{"compound": "Li2TaNbO6", "space_group": "R3", "system": "Pb substituting for Li (site 1 of 2), 1 in 8", "method": "GGA-PBEsol", "lattice constant a [Å]": 5.287, "lattice constant c [Å]": 13.76, "mean distance from the doped site to its 6 nearest neighbours [Å]": 2.505, "change in volume per atom [%]": 5.624}
{"compound": "MoRu (11-20) surface", "space_group": "P-6m2", "system": "slab thickness = 6.8 Å", "method": "GGA-PBEsol", "work function [eV]": 4.24}
{"compound": "GaInO3", "space_group": "R-3", "system": "neutral O vacancy, 40-atom host supercell", "experiment": "undoped GaInO3 (β-Ga2O3 type, C2/m): band gap 3.3 eV (approximate)", "method": "r²SCAN", "calculated widest gap near the Fermi level [eV]": 1.782, "calculated gap between filled and empty levels [eV]": 1.782}
{"compound": "Co3GeMo3Si2Sn", "space_group": "Pm", "method": "r²SCAN", "remark": "doubtful: the cell and its end members may not have kept one structure", "energy of mixing from Mo3Co3Ge2Si2 and Mo3Co3Sn2Si2 in the Pm structure [meV/atom]": 27.68}
{"compound": "Nb2W3", "space_group": "Fmmm", "method": "r2SCAN+D3(BJ)-ATM", "density of states within about 0.4 eV of the Fermi level [states/eV per atom]": 0.523}
{"compound": "Mg4Ni3 (110) surface", "space_group": "C2/m", "system": "slab thickness = 11.4 Å", "method": "r2SCAN+rVV10", "remark": "doubtful: it includes the strain energy of another functional's geometry", "surface energy [J/m2]": 1.30}
{"compound": "Mn3Fe2RuAs3", "space_group": "Amm2", "method": "SevenNet-l3i5 (machine-learned potential)", "bulk modulus [GPa]": 169}
{"compound": "Pb4Sn2Se4TeS", "space_group": "Amm2", "method": "GGA-PBEsol", "density [g/cm³]": 7.533, "mean distance to the nearest neighbour [Å]": 2.945, "lattice constant a [Å]": 6.097, "lattice constant b [Å]": 6.097, "lattice constant c [Å]": 18.28, "mean distance from Te to its 6 nearest neighbours [Å]": 3.089}
{"compound": "AlBi2O6Sc", "space_group": "R3", "system": "Sn replacing Bi (site 1 of 2), 1-in-6 replacement", "method": "LDA", "calculated gap between filled and empty levels [eV]": 0.000}
{"compound": "AlInO6Sc2", "space_group": "Cm", "method": "MACE-MPA-0 (machine-learned potential)", "bulk modulus [GPa]": 128}
{"compound": "TiCu", "space_group": "P-6m2", "system": "(11-20) surface, 5.4 Å film", "method": "GGA-PBEsol", "work function [eV]": 3.37}
{"compound": "Hf2S3Se", "space_group": "Cm", "system": "nanosheet, number of layers: 1", "method": "PBE+D3(BJ)", "mean distance to the nearest neighbour [Å]": 2.564, "height between the outermost atoms [Å]": 3.085, "lattice constant a [Å]": 3.644, "lattice constant b [Å]": 6.305}